## Si adsorbed on Cu(100), Si coverage 1.7 atoms/nm², lowest-energy site
BEEF-vdW on rescaled rev-vdW-DF2 geometries results
remark: the same calculation in rev-vdW-DF2 missed its lab check on pure metals
adsorption energy (Si taken from solid Si, negative if exothermic): 0.24 eV